Q: What does DFT-PBEsol give for ZnNi2V [P4/mmm, tetragonal]?
A: The DOS within ~0.2 eV of E_F is 0.652 states/eV per atom, the average v_F is 3.852 10⁵ m/s, the G_VRH is 86.55 GPa, the E_VRH is 226.5 GPa, the elastic stiffness constant C11 is 332.1 GPa and the elastic stiffness constant C12 is 96.21 GPa.

Q: What does EV93 give for a neutral Zn-site vacancy in ZnBa2O2Cl2 [C2/m, monoclinic] (28-atom cell)?
A: The calculated largest energy gap near the Fermi level is 3.727 eV and the calculated energy separation between the highest filled and lowest empty states is 0.730 eV.

As measured, GeO2 (rutile, P42/mnm) has a band gap of 4.68 eV.
Q: What does GW (G₀W₀@r2SCAN) give for alpha-PbO2-type germanium dioxide [Pbcn, orthorhombic]?
A: The calculated largest energy gap near the Fermi level is 4.468 eV and the calculated energy separation between the highest filled and lowest empty states is 4.468 eV.

Task: estimate the DFT-PBEsol result for SnVBaF6 [P1, triclinic].
Answer: lattice parameter along the a axis 4.958 Å, b-axis lattice constant 5.469 Å and length of lattice vector c 5.619 Å